Computed values

compound	symmetry	case	theory	remark	vanadium-51 quadrupolar coupling CQ [MHz]	asymmetry parameter η
4H-SiC	P6₃mc	Ge atom occupying a Si lattice site neighboring a vanadium atom occupying a Si lattice site, 4H polytype, charge 0, spin 1/2, on the hexagonal site of Si and the quasi-cubic site of Si, about Cs symmetry, nucleus: V with 4 C at 1.95 to 1.98 Å, part of the defect and with the most spin	HSE06	not checked against measurements	-6.65	0.37